First-principles data

compound & symmetry & method & result \\
\hline
BiHoRb$_{2}$Se$_{4}$ & P2/m, No. 10 & r²SCAN+rVV10 & electron mass (along b) 0.20 m_e; electron mass (at 8° from a) 0.42 m_e; electron mass (at 8° from the normal to the ab plane) 1.5 m_e \\
Ag3PO4 & Pmn21 & r2SCAN meta-GGA & electron mass (along a) 0.37 m_e; electron mass (along b) 0.38 m_e; electron mass (along c) 0.55 m_e \\